At the TASK level, ordered Sn0.5Ge0.5As (space group R3m) shows a calculated difference between the minimum direct gap and the fundamental gap with the TASK functional of 0.51 eV.